Relaxed structures from a DFT study of the gas-phase insertion RhH(CO)4 + SiF2 → Rh(SiHF2)(CO)4

They can include metastable forms and fragments. Learned potentials proposed many of the starting structures.

A free molecule (4 C, 2 F, 1 H, 4 O, 1 Rh and 1 Si atoms, singlet), relaxed in ωB97X-D3(BJ):
13
pbc="F F F"
Rh -0.245 0.166 0.512
C -1.05 0.804 2.23
O -1.505 1.168 3.201
C 0.427 1.91 -0.074
O 0.816 2.922 -0.41
C -1.909 -0.498 -0.269
O -2.876 -0.885 -0.724
C 1.014 -1.089 1.322
O 1.746 -1.822 1.791
F 2.264 -0.249 -1.552
Si 0.697 -0.58 -1.496
H 0.571 -2.027 -1.78
F 0.05 0.179 -2.75
